hybrid DFT (HSE06) predicts that SrHgIn3 [I4mm] (on the lattice of SrCuIn3) has a calculated band-gap energy of 0.00 eV.
r2SCAN+D3(BJ) gives SnTe2 [R-3m] a mean atomic volume of 31.7 A^3/atom.
hybrid DFT (HSE06) predicts that Ba2Ag4InPb3 [P-4m2] has a mean density of states in a window of roughly ±0.2 eV centred on EF of 0.453 states/eV per atom.
hybrid DFT (HSE06) predicts that Rb2NaBi [P63/mmc] (on the lattice of K2NaBi) has an elastic stiffness constant C33 of 35.86 GPa, an elastic stiffness constant C44 of 7.53 GPa, a VRH Poisson's ratio of 0.278, a longitudinal wave velocity of the polycrystalline aggregate of 2.709 km/s, a S-wave velocity of the polycrystalline material of 1.504 km/s and an elastic-constant Debye temperature TD of 146.0 K.
GW (G0W0 from PBE) predicts that Pb2AgCuS2F2 [P-4m2] has a strong-absorption edge at α = 10 × 10⁴ cm⁻¹ of 1.978 eV, an optical reflectance for 589 nm light of 33.27 %, a refractive index at 589 nm of 3.465, an extinction coefficient κ (λ = 589 nm) of 0.913, a refractive index at 193 nm of 2.147 and an extinction coefficient κ (λ = 193 nm) of 1.789.
Experiment gives YCuO2 (phase not stated) an optical gap of 3.5 eV. RS-DDH gives 2H-YCuO2 [P63/mmc] a calculated band-gap energy of 4.39 eV.
DFT (r2SCAN) predicts that K2BaSnI6 [R3] (at 4 GPa) (remark: doubtful) has a me* of 2.67 m_0.
hybrid DFT (HSE06) predicts that Cs2SrTe2O8 [R-3m] (on the lattice of Cs2SrSe2O8) has a calculated band-gap energy of 4.85 eV.